Crystal; Space group; System; Method; Remark; Result
indium gallium zinc oxide; No. 10; In-site vacancy next to substitutional Hf on the In site, Ga and Zn ordered in rows, charge -1, spin 1/2, on the In site with 6 O at a mean 2.19 Å and the In site with 6 O at a mean 2.19 Å, about C1 symmetry, nucleus: In with 6 O at 2.09 to 2.27 Å, 2.23 Å from the atom with the most spin; hybrid DFT (HSE06); the isotropic part lacks core polarization; "principal ¹¹⁵In hyperfine coupling constant of smallest magnitude -72.5 MHz; intermediate-magnitude principal value of the ¹¹⁵In hyperfine tensor -73.5 MHz; largest-magnitude principal component of the indium-115 hyperfine interaction -79.4 MHz"
α-cristobalite SiO2(101) with 4.9 single silanols per nm²; -; "reaction O-AlMe(OiPr)* + NH2 → O-Al(OiPr)(CH2)* + NH3 (hydrogen abstraction by a radical; following O-H* + AlMe2(OiPr) → O-AlMe(OiPr)* + CH4; the grafted Al is bonded to one O and one OH of the surface), 1.63 nm² cell"; HSE06-D3(BJ)//r²SCAN+rVV10; -; "calculated E_gap (thin slab, incl. surface states, before reaction) 6.22 eV; position of the slab's highest filled level on the vacuum scale prior to the reaction step -7.50 eV; pre-reaction slab LUMO (vs. vacuum) -1.28 eV; calculated thin-slab band gap including surface states at the transition state 3.25 eV; calculated E_gap (thin slab, incl. surface states, after reaction, any gas product removed) 3.87 eV; highest occupied level of the slab relative to the vacuum level after the reaction and removal of any gaseous product -6.35 eV"